Calculated properties

DFT (r2SCAN) predicts that F on an interstitial site at the Shockley partial with a 90° angle between Burgers vector and dislocation line in Si (space group Fd-3m) (Burgers vector 1/6⟨112⟩, line along ⟨110⟩, glide plane (111), core structure: glide set, with the double-period reconstruction, one defect per 15.4 Å of line) (remark: this method missed its lab check) has a binding energy to the dislocation in charge state +1 (positive = attractive) of 0.85 eV and a binding energy to the dislocation in charge state -1 (positive = attractive) of 1.12 eV.